crystal  method  remark  result
film of amorphous Sr0.9Si0.1O1.1 on 4H-SiC  dielectric-dependent PBE0  a learned potential made the glass  theoretical energy gap of the insulator 4.718 eV
Er3Si5 on Si(111), with segregated P  r²SCAN  -  energy per unit interface area 0.18 J m-2
ZrSe2 on PdSe2  r2SCAN+rVV10  -  interlayer binding energy 14.10 meV/Å^2; van der Waals gap 3.272 angstrom; interface dipole Δ 0.087 eV
Pnnm NiSb2(010) on Pbca HfO2(011)  r2SCAN+rVV10 with HSE06 band edges  this method failed a lab check: a barrier's change between two metals on one substrate  n-type SBH 2.41 eV; p-type SBH 3.60 eV
Cmc21 ZrGeTe4(010) on P-4m2 InGaSb2(100) [zincblende (110)]  r2SCAN+rVV10  -  work per unit area to separate the interface into two free surfaces 0.21 J m-2; minimum distance across the interface d_min 2.78 angstrom; interface dipole Δ 0.28 eV
F-43m InSb(110) on P-4m2 CdZnTe2(100) [zincblende (110)]  HSE  not checked against measurements  VBM of InSb relative to CdZnTe2 0.77 eV; CBM of InSb relative to CdZnTe2 -0.67 eV
monoclinic Nb2Se3(10-1)/tetragonal AgGaSe2(110) interface  r2SCAN+rVV10  this method failed a lab check: work of separation  work per unit area to separate the interface into two free surfaces 0.28 J m-2
V3Si on Si(110), with segregated Al  r2SCAN with HSE06 band edges  this method failed its lab check  n-type SBH 0.42 eV; p-type SBH 0.70 eV
cubic K2Se(111) with a hexagonal Nb5N6(0001) overlayer  r2SCAN+rVV10 with HSE06 band edges  this method failed a lab check: a barrier's change between two metals on one substrate  n-type SBH -0.30 eV; p-type SBH 3.26 eV
F-43m TiCoSb(110) on I-42m Cu2CdSiTe4(001)  r2SCAN+rVV10  -  work per unit area to separate the interface into two free surfaces 1.41 J m-2; minimum distance across the interface d_min 2.44 angstrom; interface dipole Δ -0.22 eV
monoclinic As2Se3(010) with an orthorhombic V3B4(001) overlayer  r2SCAN+rVV10 with HSE06 band edges  this method failed a lab check: a barrier's change between two metals on one substrate  n-type SBH 1.15 eV; p-type SBH 0.81 eV
amorphous Ti0.9Zn0.1O1.9 on GaN  r2SCAN with hybrid band edges  a learned potential made the glass; this method failed a lab check: barrier for electrons  conduction-band offset ΔEc (Ti0.9Zn0.1O1.9 relative to GaN) 0.71 eV
C15 YRh2(111)/antifluorite Mg2Si(111) interface  r2SCAN+rVV10  this method failed a lab check: work of separation  work per unit area to separate the interface into two free surfaces 2.69 J m-2
C2/m Ni3Sn4(001) on Pm-3m SrZrO3(100)  r2SCAN+rVV10  -  minimum distance across the interface d_min 2.00 angstrom; interface dipole Δ 1.64 eV
orthorhombic PbO(100)/cubic BaS(100) interface  r2SCAN+rVV10  -  work per unit area to separate the interface into two free surfaces 0.31 J m-2; minimum distance across the interface d_min 3.69 angstrom; interface dipole Δ 0.37 eV
Pd3P on SiGe(001)  r²SCAN  -  energy per unit interface area 0.23 J m-2
crystalline Ru3W/amorphous Al2O3, interfacial oxygen 7 nm⁻²  r²SCAN  a learned potential made the glass; this method failed its lab check  metal gate effective work function 5.631 eV
TiTe2 contact to 1L-h-BN  r2SCAN+rVV10  -  unrelaxed W_sep 0.254 J m-2; equilibrium interlayer distance deq 3.621 angstrom; WF of the contact 5.017 eV; change in E_vac after adding the 2D layer -0.191 eV
ErSi on 6H-SiC(0001)  r2SCAN with HSE06 band edges  this method failed its lab check; 4f levels left out  n-type SBH 0.86 eV; p-type SBH 2.05 eV
orthorhombic Na2S5(011)/tetragonal Si3Ge(110) [diamond structure (100)] interface  r2SCAN+rVV10  -  work per unit area to separate the interface into two free surfaces 1.45 J m-2; minimum distance across the interface d_min 2.04 angstrom; interface dipole Δ -0.76 eV
tetragonal AgAlS2(101)/cubic LaAlO3(110)  r2SCAN+rVV10 with HSE06 band edges  -  VBM of AgAlS2 relative to LaAlO3 1.86 eV; CBM of AgAlS2 relative to LaAlO3 0.18 eV
orthorhombic Ba3P4(110)/antifluorite Li2O(111)  r2SCAN+rVV10 with HSE06 band edges  -  VBM of Ba3P4 relative to Li2O 2.23 eV; CBM of Ba3P4 relative to Li2O -3.37 eV
Mo0.25W0.75S2 on WSeS  r2SCAN+rVV10  -  interlayer binding energy 17.76 meV/Å^2; van der Waals gap 3.378 angstrom; interface dipole Δ 0.01 eV
cubic SiC2N4(110)/tetragonal ZnGeP2(110) interface  r2SCAN+rVV10  -  work per unit area to separate the interface into two free surfaces 0.39 J m-2; minimum distance across the interface d_min 1.90 angstrom; interface dipole Δ -0.38 eV
Pa-3 PdSb2(100) on Fm-3m MgO(100)  r2SCAN+rVV10 with HSE06 band edges  this method failed a lab check: a barrier's change between two metals on one substrate  n-type SBH 4.73 eV; p-type SBH 1.97 eV
cubic SiGe(110)/tetragonal InGaP2(100) [zincblende (110)], lattice match 3  r2SCAN+rVV10 with HSE06 band edges  this method missed its lab check  VBM of SiGe relative to InGaP2 0.59 eV; CBM of SiGe relative to InGaP2 -0.19 eV
tetragonal CuInSe2(101)/tetragonal CuAlSe2(101)  r2SCAN+rVV10 with HSE06 band edges  not checked against measurements  VBM of CuInSe2 relative to CuAlSe2 0.31 eV; CBM of CuInSe2 relative to CuAlSe2 -1.25 eV
Ce(111) on a Sr-terminated orthorhombic perovskite-type SrZrO3(010) substrate  r2SCAN+rVV10  -  interlayer distance at the interface 2.80 angstrom
tetragonal TaAs(103)/trigonal Sb2Te(0001) interface  r2SCAN+rVV10  -  work per unit area to separate the interface into two free surfaces 0.66 J m-2; minimum distance across the interface d_min 2.79 angstrom; Φ(TaAs) − Φ(Sb2Te) 0.50 eV
Au(001) on TaB(101) (CrB structure)  r2SCAN+rVV10  -  reversible work per unit area to separate the interface into two free surfaces 3.09 J m-2; work of adhesion Wad (at most 2γ_metal) 2.79 J m-2; wetting angle θ 0 deg; interlayer distance at the interface 1.74 angstrom
arsenene on MgAl2Se4  r2SCAN+rVV10 with HSE06 band edges  -  CBM of arsenene relative to MgAl2Se4 -0.303 eV
monolayer MoSe2 on Au(110)  r2SCAN+rVV10 with HSE06 band edges  this method failed a lab check: a barrier's change between two contacts, against spectra  n-type SBH 0.57 eV; p-type SBH 1.235 eV